First-principles data

* Co3Cu4Al in P3m1: OFR2 (remark: doubtful: it includes the strain energy of another functional's geometry) ΔHf 0.07 eV atom⁻¹